Formula	Space group	Case	Theory	Average outward breathing displacement of the defect's nearest neighbours [Å]	Largest host-atom relaxation distance [Å]
orthorhombic K4Li2AsP	Amm2	neutral Vac(K) center (site 2 of 2), biaxial ε_∥ = -3%, (001) plane in the ordered lattice's basis, cell size 32 atoms	DFT (PBE)	-0.128	0.657
tetragonal TaNb2C3	I4/mmm	neutral Vac(C) center (next to 5 Nb and 1 Ta), 30-atom simulation cell	r2SCAN meta-GGA	0.110	0.136
rhombohedral zinc metasilicate	R32	neutral Zn(Si) center, 40-atom simulation cell	DFT (PBEsol)	0.192	0.283
Pt6Ge2Si	P31m	neutral Si-on-Pt antisite (11-fold site), 27-atom cell	DFT-LDA	-0.023	1.145
Ni3S4	I41/amd	neutral Ni vacancy (4-fold site), 28-atom cell	DFT (PBEsol)	0.044	0.045
GeSn5N8	F-43m	neutral Ge-on-Sn antisite (4-fold site), 28-atom cell	DFT (PBEsol)	-0.123	0.124
CdSn5S6	Pm	neutral Sn vacancy (site 4 of 5), 24-atom cell	r2SCAN+rVV10	0.153	0.532
trigonal Mg2Cd2Se3Te	P3m1	neutral Vac(Cd) center (next to 4 Se), 32-atom simulation cell	DFT (PBE)	-0.113	0.251
Ni2Zn2SbAs	P4mm	neutral Sb-on-As antisite, 24-atom cell	DFT (PBEsol)	0.090	0.110
hexagonal MoTaTe4	P-6m2	neutral Vac(Te) center (next to 3 Mo), 24-atom simulation cell	rev-vdW-DF2	-0.052	0.088
hexagonal ordered NbS1.5Se0.5	P-6m2	neutral Vac(S) center (site 2 of 3), 36-atom simulation cell	PBE+D3(BJ)	0.195	0.553
Mg17La2	P63/mmc	neutral La vacancy (18-fold site), 38-atom cell	DFT (PBE)	0.024	0.158
orthorhombic Mo3ReS8	Pmm2	neutral Vac(S) center (site 4 of 4), 24-atom simulation cell	r2SCAN+D3(BJ)	0.055	0.165
tetragonal WMoN	I-4m2	neutral Vac(Mo) center, 30-atom simulation cell	r2SCAN meta-GGA	-0.040	0.191
trigonal MgAg	P3m1	neutral Vac(Mg) center (site 1 of 6), 48-atom simulation cell	DFT (PBEsol)	-0.021	0.052
cubic ordered Al0.25Ga0.75P	P-43m	neutral P(Ga) center, 32-atom simulation cell	DFT (PBEsol)	0.038	0.038
GeSi11	Cm	neutral Si vacancy (site 9 of 11), 36-atom cell	r2SCAN meta-GGA	-0.104	0.228
cubic ordered In0.75Ga0.25As	P-43m	neutral Vac(In) center, 32-atom simulation cell	DFT (PBE)	-0.318	0.338
monoclinic ordered Ge0.2Si0.8	C2/m	neutral Ge(Si) center (site 1 of 4), 30-atom simulation cell	DFT (PBE)	0.044	0.045
rhombohedral LaPdCu4	R3m	neutral Vac(Pd) center, 24-atom simulation cell	DFT (PBEsol)	-0.005	0.211
spinel ZnCo2S4	-	neutral Vac(S) center, 28-atom simulation cell	DFT (PBEsol)	0.057	0.177
rhombohedral AlInO3	R3c	neutral Al(In) center, 40-atom simulation cell	r2SCAN meta-GGA	-0.162	0.231
MgCd3Zn4O8	P3m1	neutral O vacancy (site 5 of 8), 48-atom cell	DFT (PBE)	-0.120	0.500
rhombohedral Zn2HfSnO6	R3	neutral Vac(Hf) center, 40-atom simulation cell	DFT (PBE)	0.172	0.498
In2AsSb	P3m1	neutral In vacancy (next to 1 As and 3 Sb), 36-atom cell	DFT (PBEsol)	-0.521	0.569
cubic germanium monotelluride	Fm-3m	neutral Te(Ge) center, 32-atom simulation cell	DFT (PBEsol)	0.107	0.107
monoclinic In3Ga2P3As2	Cm	neutral Vac(Ga) center (next to 3 As and 1 P), 30-atom simulation cell	r2SCAN meta-GGA	-0.103	0.148
tetragonal ordered Ge0.5Si0.5O2	P-42_1m	neutral Vac(Ge) center, 24-atom simulation cell	DFT (PBEsol)	0.079	0.106
orthorhombic NbWCN	Pmm2	neutral Vac(W) center, 32-atom simulation cell	DFT (PBE)	0.122	0.146
rhombohedral lanthanum chromium oxide	R-3c	neutral Vac(Cr) center, 30-atom simulation cell	DFT (PBE)	0.154	0.234
orthorhombic TiRu2NbO8	Cmm2	neutral Vac(Ru) center (site 1 of 2), 24-atom simulation cell	DFT (PBEsol)	0.138	0.285
ZnCdTi2O6	R3	neutral Zn vacancy, 40-atom cell	r2SCAN meta-GGA	0.147	0.169